First-principles data

SnSi3Ge4 (space group P-4m2), -1.6% [001] uniaxial strain by PBE → lattice constant a 4.079 Å, lattice constant c 11.33 Å, density 4.348 g/cm³, mean distance to the nearest neighbour 2.462 Å, shortest distance from Ge to its first shell of neighbours 2.436 Å, longest distance from Ge to its first shell of neighbours 2.611 Å
Lu2Cu9Cr3As7 (lutetium copper chromium arsenide) (space group Pm) by PBE → lattice constant a 9.855 Å, lattice constant b 3.847 Å, lattice constant c 9.880 Å, β of the conventional cell 119.8 °
SrNiGeO4 (space group Pnma) by PBE+U → lattice constant a 11.86 Å, lattice constant b 6.666 Å, lattice constant c 5.055 Å
YAlO3 (yttrium aluminum oxide) (space group R-3c), +2.25% isotropic strain within the (0001) plane by PBEsol → lattice constant a 5.375 Å, lattice constant c 12.46 Å, density 5.238 g/cm³, mean distance to the nearest neighbour 1.984 Å, shortest distance from Al to its first shell of neighbours 1.916 Å, longest distance from Al to its first shell of neighbours 1.916 Å [experimental value: unstrained YAlO3 (perovskite, Pnma): density = 5.37 g/cm³ (single crystal)]
RhCu3Al8 (space group C2), -2.4% biaxial strain in the (001) plane by LDA → lattice constant a 7.416 Å, lattice constant b 5.829 Å, lattice constant c 8.031 Å, density 4.986 g/cm³, mean distance to the nearest neighbour 2.438 Å, shortest distance from Al to its first shell of neighbours 2.458 Å
Y3Sc3InN7 (space group R3m), -1.5% biaxial strain in the (0001) plane by PBEsol → lattice constant a 3.263 Å, lattice constant c 56.56 Å, density 5.869 g/cm³, mean distance to the nearest neighbour 2.305 Å, shortest distance from In to its first shell of neighbours 2.317 Å, longest distance from In to its first shell of neighbours 2.318 Å
BaTiS3 (barium titanium sulfide) (space group Amm2) by PBE → lattice constant a 4.794 Å, lattice constant b 6.881 Å, lattice constant c 6.986 Å, density 4.055 g/cm³, mean distance to the nearest neighbour 2.519 Å
Eu2Hg6Zn3 intermetallic (space group R-3c) by PBE+U → lattice constant a 9.212 Å, lattice constant c 21.82 Å